low-cristobalite SiO₂ (101) facet terminated by single silanols at 4.9/nm², N atom (in C8H26N4Zr; bonded to H, 2 C and Zr) of reacted Zr(NMe2)4 (turned into C8H26N4Zr (with H2 from the slab, on O)), surface coverage 0.61 nm⁻² by PBEsol ΔSCF on r2SCAN+rVV10 geometries (remark: its lab check passed, but had no case like this; other products may be lower) => core-level N 1s binding energy (from the vacuum level of the adsorbate-free surface, calibrated to one measured line) 405.70 eV
β-Si₃N₄ (0001) with surface densities of 6.0 nm⁻² for NH₂ and 6.0 nm⁻² for NH, N atom (in C4H14HfN3; bonded to 2 H and Hf; accepting an H bond from N) of the adsorbed product of the step N-Hf(NMe2)3* + NH3 → N-Hf(NH2)(NMe2)2* + HNMe2 (earlier: Hf(NMe2)4 binds at N-H and loses NMe2 as HNMe2), surface coverage 0.67 nm⁻² by PBEsol ΔSCF on r2SCAN+rVV10 geometries (remark: its lab check passed, but had no case like this; the product may have lower forms) => core-level N 1s binding energy (from the vacuum level of the adsorbate-free surface, calibrated to one measured line) 401.24 eV, core-level N 1s binding-energy shift (relative to the substrate's own line) 0.69 eV
HfO₂(1̄11) (monoclinic, clean surface), N atom (bonded to 2 C and Si, and to Hf of the surface; one of 2 alike) of intact adsorbed SiMe2(NMe2)2, surface coverage 0.76 nm⁻² by PBEsol ΔSCF on r2SCAN+rVV10 geometries (remark: its lab check passed, but had no case like this; at best metastable, as a reacted form is lower) => core-level N 1s binding energy (from the vacuum level of the adsorbate-free surface, calibrated to one measured line) 404.64 eV
(2×2)-O/Ru(0001) (0.25 ML, hcp hollow), N atom (bonded to H and 2 Si) of intact adsorbed SiMe3(NHSiMe3), surface coverage 0.99 nm⁻² by r2SCAN ΔSCF on r2SCAN+rVV10 geometries (remark: its lab check passed, but had no case like this) => core-level N 1s binding energy (from the Fermi level, calibrated to one measured line) 397.51 eV